First-principles data

At the GGA-PBEsol level, Pt at the coincidence interface of Cu(111) with N-terminated TiN(111) (one solute atom per 0.66 nm², matched at 4:3 surface cells, rotated by 30°, TiN strained by -2.4% and -2.4%) (remark: the same calculation in r2SCAN missed its lab check; an idealized interface, with no sites tried inside the TiN) shows a solute-induced change in the work of separation per solute atom in the Rice-Wang model, solute on the TiN side after fracture (negative = embrittling) of 2.39 eV.

According to RPBE, silicon at the Σ9 (221)[1-10] symmetric tilt grain boundary in bcc molybdenum (1 solute atom per 0.89 nm²) (remark: only its sign in r2SCAN was checked against measurements) has an effect of solute on work of separation, per solute atom, Rice-Wang (positive = cohesion-enhancing, negative = embrittling), ground-state solute site on either fracture surface of -0.05 eV.

At the GGA-PBEsol level, Ru at the Σ3 (112)[1-10] symmetric tilt grain boundary in fcc Cu (one solute atom per 0.63 nm²) (remark: only its sign in r2SCAN was checked against measurements) shows an effect of solute on work of separation, per solute atom, Rice-Wang (positive = cohesion-enhancing, negative = embrittling), ground-state solute site on either fracture surface of 0.11 eV.

According to RPBE, the Σ3 (112)[11̄0] symmetric tilt CSL boundary in CsCl-type IrAl with Ir substituted by Cl (one solute atom per 0.88 nm²) (remark: not checked against measurements) has a change in ideal work of separation per segregant atom, Rice-Wang thermodynamic model, segregant remaining at its as-fractured site (negative if embrittling) of -4.74 eV.

According to GGA-PBEsol, Mn substituting for Al at the (112)[1-10] symmetric tilt grain boundary in θ-CuAl2 (one solute atom per 0.83 nm²) (remark: not checked against measurements; the fracture surfaces are metastable) has an effect of solute on work of separation, per solute atom, Rice-Wang (positive = cohesion-enhancing, negative = embrittling), ground-state solute site on either fracture surface of 0.32 eV.

At the RPBE level, S substituting for Si at the Σ11 (113)[1-10] symmetric tilt grain boundary in fluorite NiSi2 (one solute atom per 0.72 nm²) (remark: not checked against measurements) shows an effect of solute on work of separation, per solute atom, Rice-Wang (positive = cohesion-enhancing, negative = embrittling), ground-state solute site on either fracture surface of -0.67 eV.

According to GGA-PBEsol, interstitial N at the Σ5 (310)[001] symmetric tilt grain boundary in RhAl with the CsCl structure (1 solute atom per 0.84 nm²) (remark: not checked against measurements) has a change in ideal work of separation per segregant atom, Rice-Wang thermodynamic model, segregant remaining at its as-fractured site (negative if embrittling) of 0.53 eV.

At the r²SCAN level, hydrogen segregated at the Mo(110)∥Ru(0001) coincidence interface (one solute per 1.05 nm² of interface, lattice-matched at 15:16 surface cells with a 24.7° twist, mismatch strain of 3% and 0.9% taken up by Ru) (remark: this method missed its lab check; an idealized interface, with no sites tried inside the Ru) shows a Rice-Wang change in cleavage work per impurity atom (negative when embrittling), impurity left on the Ru side of the cleaved interface of -0.77 eV and a segregation-induced change in ideal work of fracture per unit area, solute ending up on the Ru fracture surface of -0.12 J m-2.